First-principles data

Compound & Space group & Case & Functional & Remark & Reduction in lattice thermal conductivity at 300 K [%] & Δ(1/κ) at 300 K [m K/kW] \\
\hline
alpha-Al2O3 & R-3c & vacancy on O's site, neutral, 1e20 defects/cm³, averaged over directions & r2SCAN + T-matrix and Boltzmann transport & this method missed its lab check; a lower structure may have been missed; this charge state may not be the stable one & 10 & 2.9 \\
carbon (C) & Fd-3m & substitutional bismuth atom (Bi_{C}), charge state +1, free-carrier scattering neglected, defect concentration 1 × 10²⁰ cm⁻³ & r2SCAN + T-matrix and Boltzmann transport & this method missed its lab check on dopants that give free carriers & 83 & 2.1 \\